Computed values

## Mg10Ag3Au3 [P-62m]
r2SCAN results
width of the energy range where the principal components of Re ε differ in sign: 0.00 eV
interband ε2 averaged over 800–2500 nm: 70

## SnNb4C2Se [P-6m2]
r2SCAN results
width of the energy range where the principal components of Re ε differ in sign: 0.00 eV
interband ε2 averaged over 800–2500 nm: 40

## Sr-In-Ga compound SrIn2Ga [P4/nmm]
r2SCAN results
width of the energy range where the principal components of Re ε differ in sign: 0.21 eV
interband ε2 averaged over 800–2500 nm: 22

## Ba3Au4Si4 [C2/m]
r2SCAN results
width of the energy range where the principal components of Re ε differ in sign: 0.00 eV
interband ε2 averaged over 800–2500 nm: 27

## Y2Pt4AuGe3 [P-4m2]
r2SCAN results
width of the energy range where the principal components of Re ε differ in sign: 0.00 eV
interband ε2 averaged over 800–2500 nm: 35

## La-Ni-Ga compound LaNi6Ga6 [Immm]
r2SCAN results
width of the energy range where the principal components of Re ε differ in sign: 0.00 eV
interband ε2 averaged over 800–2500 nm: 41

## Hf-Rh-Ga compound Hf3Rh2Ga3 [P-62m]
r2SCAN results
width of the energy range where the principal components of Re ε differ in sign: 0.00 eV
interband ε2 averaged over 800–2500 nm: 42

## barium bismuth antimonide (Ba2Bi4Sb) [I4/mmm]
r2SCAN+rVV10 results
width of the energy range where the principal components of Re ε differ in sign: 0.00 eV
interband ε2 averaged over 800–2500 nm: 38

## Sc-Mg-Au compound ScMg2Au [Cmcm]
r2SCAN results
width of the energy range where the principal components of Re ε differ in sign: 0.00 eV
interband ε2 averaged over 800–2500 nm: 44

## La-In-Sn compound La2In5Sn [Pbam]
r2SCAN results
width of the energy range where the principal components of Re ε differ in sign: 0.00 eV
interband ε2 averaged over 800–2500 nm: 39

## NiAs-type palladium monoantimonide
r2SCAN results
width of the energy range where the principal components of Re ε differ in sign: 0.00 eV
interband ε2 averaged over 800–2500 nm: 36

## Mg-Au-Bi compound Mg5Au2Bi2 [Cmce]
r2SCAN results
width of the energy range where the principal components of Re ε differ in sign: 0.00 eV
interband ε2 averaged over 800–2500 nm: 53

## Y-In-Al compound YIn2Al [P4/mmm]
r2SCAN results
width of the energy range where the principal components of Re ε differ in sign: 0.00 eV
interband ε2 averaged over 800–2500 nm: 24

## La4AsS3 [I4/mmm]
r2SCAN+rVV10 results
width of the energy range where the principal components of Re ε differ in sign: 0.00 eV
interband ε2 averaged over 800–2500 nm: 1.6

## CaMg2Au4Ga [R-3m]
r2SCAN results
width of the energy range where the principal components of Re ε differ in sign: 0.00 eV
interband ε2 averaged over 800–2500 nm: 45

## Rh4PdZn5 [P4/mmm]
r2SCAN results
width of the energy range where the principal components of Re ε differ in sign: 0.00 eV
interband ε2 averaged over 800–2500 nm: 21